When a free-standing ($\bar{1}$11) slab of monoclinic (P21/c) ZrO$_{2}$ with 6 cation layers (with 2 H2O taken up on each face, doped with 2 N for O and 1 O vacancy per 44 Å² cell, dopants in the outermost cation layer) is calculated with r2SCAN on r2SCAN+rVV10 geometries (remark: the same calculation in r2SCAN+rVV10 missed its lab check), the segregation energy E$_{seg}$ relative to the slab center (negative = favorable) is -2.027 eV per N.